Calculated properties

At the r²SCAN on HSE06 geometries level, the V$_{O}$–W$_{Hf}$ complex in monoclinic hafnium oxide (charge 0, spin 1, on the O site with 4 Hf at a mean 2.20 Å, about C1 symmetry, nucleus: Hf with 6 O at 2.01 to 2.27 Å, 3.32 Å from the atom with the most spin) (remark: hardly checked against measurements for such a metal; the isotropic part lacks core polarization) shows a ¹⁷⁷Hf Fermi contact hyperfine interaction of -9.82 MHz and a ¹⁷⁷Hf anisotropic hyperfine parameter b (A∥ = a + 2b) of -0.79 MHz.